Computed values

* TlBa4Cu3O8 (space group #139): r2SCANh calculated VBM–CBM gap 1.30 eV
* Na4Ti3O8 (space group F222): DFT-HSE06 calculated VBM–CBM gap 3.89 eV
* Sr2RhH5 (space group #107): r2SCAN+rVV10 calculated VBM–CBM gap 0.73 eV
* YMn2O5(OH) (space group Cm): r2SCAN+rVV10 calculated VBM–CBM gap 2.33 eV
* hexagonal Na3P (space group P63/mmc): DD-RSH-CAM calculated VBM–CBM gap 1.46 eV
* Pd2PtAu (space group R-3m): DFT-r2SCAN calculated VBM–CBM gap 0.00 eV
* Cs2AgAs (space group #63): DFT-PBE calculated VBM–CBM gap 0.97 eV
* Cs2Si2S5 (space group #146): DFT-HSE06 calculated VBM–CBM gap 4.37 eV